Q: What does HISS give for B19 MoRh (space group Pmma) (ε = +2.4% along [010], all other strain components zero)?
A: The wavenumber of the lowest-lying optical phonon at the Brillouin zone centre (negative if imaginary) is -129.6 cm^-1.

Q: What does PET-MAD-S 1.6+D3(BJ) (machine-learned potential) give for trigonal ordered In0.5Ga0.5Se (space group P3m1) (at 1.5 GPa)?
A: The wavenumber of the lowest-lying optical phonon at the Brillouin zone centre (negative if imaginary) is 23.93 cm^-1.

Task: estimate the PET-OMat-S (machine-learned potential) result for fluorite-type cobalt disilicide (shear strain of +4.5% between the [110] and [001] directions).
Answer: wavenumber of the lowest-lying optical phonon at the Brillouin zone centre (negative if imaginary) 306.8 cm^-1

Task: estimate the PET-OMAD-S (machine-learned potential) result for cubic rubidium lithium indium fluoride Rb2LiInF6 (space group Fm-3m).
Answer: wavenumber of the lowest-lying optical phonon at the Brillouin zone centre (negative if imaginary) 86.34 cm^-1

Task: estimate the PET-OMAD-S+D3(BJ) (machine-learned potential) result for rhombohedral Cd2Zn2S3Te (space group R3m).
Answer: wavenumber of the lowest-lying optical phonon at the Brillouin zone centre (negative if imaginary) 25.80 cm^-1, average κ_L at 300 K 1.774 W/m-K, phonon thermal conductivity perpendicular to the c-axis at 300 K 2.281 W/m-K, lattice contribution to the c-axis thermal conductivity at 300 K 0.761 W/m-K and Tr(κ_L)/3 at 300 K with zero isotopic mass variance 1.805 W/m-K

Task: estimate the DFT (PBEsol) result for orthorhombic HfTi2GeO8 (space group Imm2).
Answer: wavenumber of the lowest-lying optical phonon at the Brillouin zone centre (negative if imaginary) -115.0 cm^-1

Q: What does r²SCAN+D3(BJ)-ATM give for K2MgGeS4 (space group I-42m)?
A: The wavenumber of the lowest-lying optical phonon at the Brillouin zone centre (negative if imaginary) is 96.40 cm^-1, the one-third of the trace of the high-frequency dielectric tensor is 4.076, the direction-averaged n(0) is 2.019 and the refractive index difference n_e − n_o is 0.121.

Q: What does DFT (r2SCAN) give for Cd2Zn3O5 (space group Imm2)?
A: The wavenumber of the lowest-lying optical phonon at the Brillouin zone centre (negative if imaginary) is 49.84 cm^-1, the average κ_L at 300 K is 11.62 W/m-K and the Tr(κ_L)/3 at 300 K with zero isotopic mass variance is 12.17 W/m-K.